Computed values

Formula  Space group  System  Method  ΔE of the lowest-energy other atomic arrangement vs. the reference crystal by machine-learning force field (minimal cells, or any cell if clearly more stable than the reference, MLFF-relaxed and not DFT-relaxed) [meV per atom]
C20Sb3O2F5  P1  pair: F O  a learned potential  1